nitrided SiO2 on Si(001), Si atom (bonded to 1 O at 1.69 Å, 1 N at 1.75 Å and 2 Si at 2.33 to 2.36 Å; bonded to the added O; 1.2 Å into the Si from the interface) at a regular Si-Si bond with added H and OH (charge 0; 1.0 Å into the Si from the interface) in a stack
functional: HSE06 ΔSCF
remark: atoms' shifts narrowly missed their lab check; one small model of the interface; the frozen core made Si's shifts 12% too large in test molecules
binding-energy shift of the Si 2p photoemission line from its mean position in the defect-free Si interior: 1.51 eV

Si0.75Ge0.25(001)/SiO2 heterostructure with the Si0.75Ge0.25 epitaxially strained to Si, Si atom (bonded to 4 O at 1.61 to 1.63 Å; 5.2 Å from the defect's centre; 1.4 Å into the amorphous SiO2 from the interface) at interstitial H (charge 0; spin moment 1 μB; 0.9 Å into the amorphous SiO2 from the interface) in a stack
functional: HSE06 ΔSCF
remark: atoms' shifts narrowly missed their lab check; one small model of the interface; the alloy is an ordered stand-in; the mean of any spin-split line; the frozen core made Si's shifts 12% too large in test molecules; includes this model's interface dipole
EB(Si 2p) − ⟨EB⟩(Si 2p inside defect-free Si0.75Ge0.25): 3.71 eV